Simulation summary

Q: What does HSE06 give for lanthanum at the hafnium position paired with tantalum at the hafnium position (LaHf–TaHf) in HfO2 in Pca21 (charge -1, spin 1/2, about C1 symmetry, nucleus: Hf with 7 O at 2.04 to 2.23 Å, 3.5 Å from the atom with the most spin) (remark: hardly checked against measurements for such a metal; the electron may be partly the host's own; the isotropic part lacks core polarization)?
A: The hafnium-177 hyperfine interaction tensor eigenvalue closest to zero is 14.1 MHz, the principal component of A(¹⁷⁷Hf) with the second-largest magnitude is 15.0 MHz and the hafnium-177 hyperfine interaction tensor eigenvalue farthest from zero is 15.9 MHz.